Computed values

PbBiO2F (P-1) was studied in DD-r2SCANH with spin-orbit coupling, where its excess of the least direct gap over the band gap by DD-r2SCANH equals 0.07 eV.
CaAl₂O₇B₂ (R3̄c, rhombohedral) was studied in DD-r2SCANH, where its excess of the least direct gap over the band gap by DD-r2SCANH equals 0.00 eV.
TaBO₄ (I4₁/amd, tetragonal) was studied in DD-r2SCANH with spin-orbit coupling, where its excess of the least direct gap over the band gap by DD-r2SCANH equals 0.04 eV.
Within DD-r2SCANH, CaB₂H₈ (C2, monoclinic) is found to have an excess of the least direct gap over the band gap by DD-r2SCANH of 0.57 eV.
Within DD-r2SCANH with spin-orbit coupling, BaP₂F₁₂ (P4̄2₁m, tetragonal) is found to have an excess of the least direct gap over the band gap by DD-r2SCANH of 0.01 eV.
BiCsP₂S₆ (P2₁, monoclinic) was studied in DD-r2SCANH with spin-orbit coupling, where its excess of the least direct gap over the band gap by DD-r2SCANH equals 0.07 eV.
ThBaO₃ (R3̄c, rhombohedral) was studied in DD-r2SCANH with spin-orbit coupling, where its excess of the least direct gap over the band gap by DD-r2SCANH equals 0.00 eV.
Pb3Mg3HfO6(SO4)2 (P321) was studied in DD-r2SCANH with spin-orbit coupling, where its excess of the least direct gap over the band gap by DD-r2SCANH equals 0.08 eV.
LaTlSe₂ (Fd3̄m, cubic) was studied in DD-r2SCANH with spin-orbit coupling, where its excess of the least direct gap over the band gap by DD-r2SCANH equals 0.45 eV.
BaLiPO₄ (I4̄, tetragonal) was studied in DD-r2SCANH with spin-orbit coupling, where its excess of the least direct gap over the band gap by DD-r2SCANH equals 0.00 eV.
BiB₃O₆ (C2, monoclinic) was studied in DD-r2SCANH with spin-orbit coupling, where its excess of the least direct gap over the band gap by DD-r2SCANH equals 0.43 eV.
AuCsO₂ (I4̄2d, tetragonal) was studied in DD-r2SCANH with spin-orbit coupling, where its excess of the least direct gap over the band gap by DD-r2SCANH equals 0.00 eV.
Within DD-r2SCANH with spin-orbit coupling, HfCu₃LiS₄ (P4̄3m, cubic) is found to have an excess of the least direct gap over the band gap by DD-r2SCANH of 0.05 eV.
Within DD-r2SCANH with spin-orbit coupling, AgZnF3 (Pm-3m) is found to have an excess of the least direct gap over the band gap by DD-r2SCANH of 0.54 eV.
SnBr₂ (Pnma, orthorhombic) was studied in DD-r2SCANH with spin-orbit coupling, where its excess of the least direct gap over the band gap by DD-r2SCANH equals 0.00 eV.
Within DD-r2SCANH with spin-orbit coupling, γ-CuI (F-43m) is found to have an excess of the least direct gap over the band gap by DD-r2SCANH of 0.00 eV.